Formula & Space group & System & Method & Remark & Result \\
\hline
first intermediate in the aqueous cleavage of the Si-Si bond of Si(SiH3)2(OH)-SiH3 (a cluster model of silicon) by NH2O⁻ & - & 3 further explicit waters, etchant at 1 mol/L, associative path; at this point: adduct & B3LYP-D4/C-PCM & - & internuclear distance of the scissile Si–Si bond to the leaving group 2.352 Å \\
monoclinic (P21/c) ZrO2 with Nd on 18.8% of the cation sites and compensating vacancies on 4.69% of the O sites & - & stress-free, one quasi-random Zr26Nd6O61 cell & HSE06 & not checked against measurements; 4f levels left out & theoretical VBM–CBM gap (counting any defect levels) 5.4 eV \\
hafnium dioxide (HfO$_{2}$) & Pca2$_{1}$, #29 & V$_{Hf}$–V$_{O}$ center, charge -1, spin 1/2, on the O site with 3 Hf at a mean 2.10 Å, about C1 symmetry, nucleus: O with 3 Hf at 2.08 to 2.71 Å and 1 O at 2.22 Å, with the most spin & HSE06 & this charge is never the stable one; the electron may be partly the host's own & local p-channel spin population (PAW-sphere projection) 0.581 electrons \\
second transition state in the aqueous oxidation of the Si-H bond of Si(GeH3)F2-H (a cluster model of SiGe) by HO2⁻ & - & 3 further explicit waters, etchant at 1 mol/L, multistep oxidation; at this point: H-O forms, Si-H breaks, O-O breaks and H transfer & B3LYP-D4/C-PCM & - & d(Si–H) for the bond to the leaving group 1.606 Å; imaginary frequency magnitude 680 cm-1 \\
glassy In$_{2}$O$_{3}$ & - & O atom (bonded to 4 In; 3.29 Å from the defect) at an O vacancy (charge 0; the missing O was bonded to 3 In; nearest metals In at 1.5 Å, In at 2.0 Å, In at 2.3 Å, In at 3.4 Å and In at 3.6 Å) & r2SCAN & not checked against measurements; a learned potential made the glass; it may ionize in a larger cell; with the core hole its sign may differ & initial-state contribution to the O 1s binding energy shift from the average over O atoms in the defect-free film 0.25 eV; initial-state contribution to the O 1s binding energy shift, referenced to the same atom with no defect present 0.11 eV \\
CoAl thermal ALD with alternating Co(CH$_{2}$CHCH$_{2}$)(CO)$_{3}$ and AlH(CH$_{3}$)$_{2}$ pulses, Co(CH$_{2}$CHCH$_{2}$)(CO)$_{3}$ first, on CoAl(110) with mixed Al–Co termination & - & doses: 10 Pa for 2 s then 100 Pa for 10 s, with 5 s purges & a mean-field microkinetic model on optB88-vdW//rev-vdW-DF2 (worse than guessing on published processes) & this model missed its lab check; growth from the precursor alone may be false; the model has no sink for the precursor's carbon, so any that stays limits growth; no growth of CoAl, with solid C favoured; that may be false, as this functional puts deposition too far uphill; not yet steady & net Al growth per cycle at 100 °C 0.00 atoms/nm²; net Co growth per cycle at 100 °C 0.040 atoms/nm² \\
layer of Br(ads) on N-terminated ε-TaN(10$\bar{1}$1) & - & lateral cell area: 1.12 nm² & rev-vdW-DF2 & - & WF at 4.5 per nm² 4.95 eV; average QTAIM (Bader) charge per adsorbate at 4.5 nm⁻² -0.53 e; WF at 5.4 per nm² 5.24 eV; average QTAIM (Bader) charge per adsorbate at 5.4 nm⁻² -0.50 e; WF at 6.3 per nm² 5.34 eV; average QTAIM (Bader) charge per adsorbate at 6.3 nm⁻² -0.49 e \\
amorphous phase of In-Ga-Zn-O with 5:1:6 cation stoichiometry & - & In atom (neighbours O at 2.05, 2.11, 2.15, 2.18 and 2.40 Å; nearest metal In at 2.99 Å; 2.79 Å from the defect) at an O vacancy holding two H (charge +1; as two H on metals; the missing O was bonded to 2 In and 1 Ga; nearest metals Ga at 1.7 Å, In at 2.1 Å, Zn at 3.1 Å, In at 3.3 Å and Zn at 3.3 Å) & LAK on r²SCAN geometries & a learned potential made the glass; the structure isn't a minimum in HSE06; the isotropic part lacks core polarization; this form is never the stable one in HSE06 & isotropic ¹¹⁵In HFCC -57.1 MHz; ¹¹⁵In hyperfine coupling tensor principal component (smallest in magnitude) -55.0 MHz; ¹¹⁵In A-tensor principal value (middle by absolute value) -56.0 MHz; largest-magnitude eigenvalue of the In-115 hyperfine matrix -60.4 MHz \\
Si–Si bond rupture in aqueous medium with OH⁻ as the etching species (silicon represented by the cluster SiHF$_{2}$–SiH$_{3}$) & - & plus 3 explicit H2O, etchant conc. 1 M, proceeding associatively & B3LYP-D4/C-PCM & this method missed its lab check & free energy rise between the two structures that determine the ωB97M-V barrier (25 °C) 58.1 kJ mol⁻¹ \\
gaseous GeCl3⁻ & - & singlet, anion of: trichlorogermyl radical & ωB97X-D3(BJ) & - & Ge partial atomic charge (Hirshfeld) 0.06 e; Hirshfeld charge on each Cl atom -0.35 e \\
O vacancy capturing one H in amorphous In-Zn-O (In:Zn = 1:5) & - & total charge +1, r(H–Zn) = 1.68 Å, r(H–In) = 2.21 Å, r(H···O) = 2.59 Å to the nearest O & r2SCAN & a learned potential made the glass; this method's wavenumbers just missed their lab check & maximum harmonic vibrational wavenumber of H 1425 cm-1; QTAIM charge of H -0.49 e \\
substitutional F at the O site in a-InGaZnO with In:Ga:Zn = 3:1:2 & - & O site, pre-defect bonds to In of 2.09/2.10/2.15 Å, E$_{F}$ = E$_{C}$, vs. ½F$_{2}$ and ½O$_{2}$ & HSE06 & a learned potential made the glass; not checked against measurements; one site in one model & energy of formation for charge state +1 -1.02 eV \\
amorphous In-Ga-Zn oxide (In:Ga:Zn = 5:1:3) & - & O atom (bonded to 3 In at 2.07 to 2.10 Å), defect-free, quenched sample 2 & LAK on r²SCAN geometries & such values missed their lab check; a learned potential made the glass & ¹⁷O quadrupolar coupling constant C_Q 3.37 MHz \\
the aqueous cleavage of the Si-O bond of SiF3-OSi(OH)2F (a cluster model of SiO2) by F⁻ & - & 3 further explicit waters, etchant at 1 mol/L, associative path & B3LYP-D4/C-PCM & this method missed its lab check & free energy rise between the two structures that determine the ωB97M-V barrier (25 °C) 50.7 kJ mol⁻¹ \\
orthorhombic (Pca2_1) Hf$_{0.5}$Zr$_{0.5}$O$_{2}$(001) ferroelectric capacitor with Mo(110) electrodes at zero bias & - & 8 cation planes thick, ordered alloy, bcc Mo strained to fit the film, abrupt single-domain model, polarization counted from cubic fluorite, with 1/2 O removed and 1/2 F added for each outermost cation at its top interface, polarized toward the top interface & r²SCAN+rVV10 & not checked against measurements & normalized out-of-plane polarization P/P$_{bulk}$ in the middle of the film 100 % \\
Σ5 (001) twist grain boundary in C11b WSi2 & - & - & r2SCAN & not checked against measurements; a lower structure may exist & interfacial energy of the grain boundary 2.5 J m-2; V$_{xs}$/A 0.56 Å \\